{"formula": "antifluorite Na2S", "sg": "Fm-3m", "case": "S vacancy", "xc": "r²SCAN with HSE06 band edges", "remark": "further charges may be stable", "emission bandwidth at 300 K for electron capture by a center of charge +2 [eV]": 0.47}
{"formula": "TmWO4Cl(111) surface", "sg": "P-1, No. 2", "case": "outermost layer Tm, subsurface O, from the bulk band edges", "xc": "DFT-HSE06", "remark": "4f levels left out", "E_vac − E_VBM [eV]": 7.5}
{"formula": "ordered Hg0.75Cd0.25Se(010) surface", "sg": "Pmn21, No. 31", "case": "outermost layer HgCdSe2, subsurface Hg2Se2", "xc": "r²SCAN+rVV10", "azimuthally averaged tensile surface stress [N/m]": 0.3}
{"formula": "BaZrF6(111) surface", "sg": "Cmme, No. 67", "case": "outermost layer F (out of BaF2), subsurface F, BaF (out of BaF2) and Zr", "xc": "DFT-r2SCAN", "filled surface-state level above Ev [eV]": 0.66, "azimuthally averaged tensile surface stress [N/m]": 0.7}
{"formula": "AlN", "case": "hydrogen in an interstitial position complexed with a nitrogen interstitial", "xc": "DFT-r2SCAN", "metastable E(−/0) - E_VBM [eV]": 4.68, "metastable E(2−/−) - E_VBM [eV]": 2.86}
{"formula": "Ga0.625In0.375Se", "sg": "R3m, No. 160", "case": "random solid solution", "xc": "DFT-HSE06", "gap from the valence-band maximum to the conduction-band edge at zone-boundary k = (0.5, 0, 0.5) [eV]": 1.87, "gap from the valence-band maximum to the conduction-band edge at zone-boundary k = (0, 0.5, 1) [eV]": 1.91}
{"formula": "CaMg2N2", "sg": "P-3m1", "case": "Al on Mg's site", "xc": "DD-RSH-CAM", "E(0/+) - E_VBM [eV]": 3.66, "E_CBM - E(0/+) [eV]": 0.01}
{"formula": "NaFe(SO4)F·2H2O(001) surface", "sg": "P21/m, No. 11", "case": "outermost layer O, subsurface O and 2 H", "xc": "r²SCAN+U", "site-projected magnetic moment of the outermost Fe atoms [Bohr magnetons]": 3.43}
{"formula": "La5N4F(013) surface", "sg": "Immm, No. 71", "case": "outermost layer half a plane of La, subsurface F", "xc": "DFT-r2SCAN", "work function φ [eV]": 2.7}
{"formula": "ScVO4", "sg": "Cmcm", "case": "Mg on Sc's site", "xc": "r²SCAN with HSE06 band edges", "emission bandwidth at 300 K for electron capture by a center of charge 0 [eV]": 0.74}
{"formula": "Ag2SnTeSe2(100) surface", "sg": "Cmc21, No. 36", "case": "outermost layer AgSe, subsurface SnTe", "xc": "r²SCAN+rVV10", "surface energy [J m-2]": 0.3}
{"formula": "wurtzite GaN", "sg": "P63mc", "case": "C on Ga's site next to S on N's site", "xc": "DFT-HSE06", "binding energy Eb (isolated defects minus complex) for Fermi energy at the valence band edge [eV]": 0.33, "binding energy Eb (isolated defects minus complex) for Fermi energy at mid-gap [eV]": 0.49}
{"formula": "Gd3CuO6", "sg": "P-1, No. 2", "xc": "DFT-r2SCAN", "average volume per atom [A^3/atom]": 13}
{"formula": "Nb6MoMn(001) surface", "sg": "I4/mmm, No. 139", "case": "outermost layer 2 Nb, subsurface MoMn", "xc": "DFT-r2SCAN", "work function φ [eV]": 3.9}
{"formula": "Mn5SiB2", "sg": "I4/mcm", "case": "dilute Au solute", "xc": "DFT-r2SCAN", "remark": "it replaces Si", "solution energy referenced to the solute chemical potential at saturation [eV]": 2.88, "solute-induced volume change [Å³ per solute atom]": 16.0, "μ_solute [Bohr magnetons]": 0.2}
{"formula": "RhPS(100) surface", "sg": "Pca21, No. 29", "case": "outermost layer PS, subsurface Rh, from the bulk band edges", "xc": "DFT-HSE06", "electron affinity (EA) [eV]": 4.0}
{"formula": "Ti3AlN", "sg": "Pm-3m, No. 221", "case": "single antimony impurity atom", "xc": "DFT-r2SCAN", "remark": "it replaces Al", "solution energy referenced to the solute chemical potential at saturation [eV]": 1.33, "solute-induced volume change [Å³ per solute atom]": 3.6}
{"formula": "Ba3SrMo4O16(001) surface", "sg": "P1, No. 1", "case": "outermost layer Ba, subsurface O and O, from the bulk band edges", "xc": "DFT-r2SCAN", "E_vac − E_VBM [eV]": 5.8}
{"formula": "Cu2HfTe2Se", "sg": "C2/m, No. 12", "case": "iron replacing hafnium, growth conditions most conducive to defect formation", "xc": "r²SCAN with HSE06 band edges", "remark": "further charges may be stable", "formation energy E_f of the defect with charge -1 for a Fermi level at the top of the valence band [eV]": 1.08, "formation energy E_f of the defect with charge -2 for a Fermi level at the top of the valence band [eV]": 1.87, "formation energy E_f of the defect with charge -3 for a Fermi level at the top of the valence band [eV]": 3.49}
{"formula": "Nd2Ta2O7Cl2(100) surface", "sg": "C2/m, No. 12", "case": "outermost layer Cl (out of OCl), subsurface Nd, O (out of OCl) and O, from the bulk band edges", "xc": "DFT-r2SCAN", "remark": "4f levels left out", "electron affinity (EA) [eV]": 4.4}
{"formula": "α-Al2O3", "case": "carbon replacing aluminum complexed with an aluminum monovacancy", "xc": "DFT-HSE06", "remark": "C_Al–v_Al(-3) may not be converged; C_Al–v_Al(-4) may not be converged", "E(4−/3−) - E_VBM [eV]": 6.53, "E_CBM - E(4−/3−) [eV]": 1.58}
{"formula": "BaSiO3", "sg": "R-3m, No. 166", "case": "nitrogen replacing oxygen, 9e site, x = 0.5, y = 0, z = 0, in the growth limit that most favours the defect", "xc": "r²SCAN with HSE06 band edges", "formation energy E_f of the defect with charge +1 for a Fermi level at the top of the valence band [eV]": 1.02, "formation energy E_f of the defect with charge 0 for a Fermi level at the top of the valence band [eV]": 2.12, "formation energy E_f of the defect with charge -1 for a Fermi level at the top of the valence band [eV]": 3.92}
{"formula": "C6H6O4(10-1) surface", "sg": "P21/m, No. 11", "case": "outermost layer O (out of CO2), subsurface O, H, CO (out of CO2) and C2H, from the bulk band edges", "xc": "DFT-HSE06", "electron affinity (EA) [eV]": 2.7}
{"formula": "Y3HfRh4", "sg": "P4/mmm", "case": "(001) surface, ending in Rh over Hf", "xc": "DFT-r2SCAN", "work function φ [eV]": 4.2}
{"formula": "Sc4GeTe3(201) surface", "sg": "Cmmm, No. 65", "case": "outermost layer Sc, subsurface Sc2GeTe3", "xc": "DFT-r2SCAN", "azimuthally averaged tensile surface stress [N/m]": 1.5}
{"formula": "rock-salt PbS", "case": "sulfur interstitial, growth conditions most conducive to defect formation", "xc": "r²SCAN+rVV10 with HSE06 band edges", "remark": "further charges may be stable", "formation energy with the Fermi level at midgap [eV]": 1.68}
{"formula": "MoSi2-type Ti2Zn(001) surface", "case": "outermost layer Zn, subsurface Ti and, on the other side, outermost layer Ti, subsurface Ti", "xc": "DFT-r2SCAN", "mean specific surface energy [J m-2]": 1.79, "half the trace of the mean surface stress tensor (tensile positive) [N/m]": 2.1}
{"formula": "Mo2CoB2(001) surface", "sg": "Immm, No. 71", "case": "outermost layer half a plane of CoB2, subsurface Mo", "xc": "DFT-r2SCAN", "work function φ [eV]": 5.2}
{"formula": "Sr5Mo2N7", "sg": "P-1", "case": "Mo vacancy, site 2i at 0.38 0.79 0.41", "xc": "DFT-HSE06", "E(−/0) - E_VBM [eV]": 1.42, "E_CBM - E(−/0) [eV]": 0.67}
{"formula": "BeSnSb2(101) surface", "sg": "I-42d, No. 122", "case": "outermost layer Sb, subsurface Be", "xc": "r²SCAN+rVV10", "work function φ [eV]": 5.0}
{"formula": "C19H13BrO3S", "sg": "P-1, No. 2", "case": "chlorine replacing oxygen, crystallographic site 2i, (x, y, z) = (0.25, 0.84, 0.4)", "xc": "r²SCAN+rVV10 with HSE06 band edges", "zero-phonon line for electron capture in charge state 0 [eV]": 1.98, "dFC (electron capture, initial charge state 0) [eV]": 0.85, "⟨ħω⟩ (e⁻ capture, initial q = 0) [meV]": 47, "classical barrier for nonradiative electron capture in the 0 charge state [eV]": 0.38, "emission peak energy for radiative electron capture in charge state 0 [eV]": 1.13, "emission bandwidth at 300 K for electron capture by a center of charge 0 [eV]": 0.56}
{"formula": "KBiO2", "sg": "C2/c", "case": "(11-1) surface, ending in K over O", "xc": "DFT-r2SCAN", "azimuthally averaged tensile surface stress [N/m]": 0.2}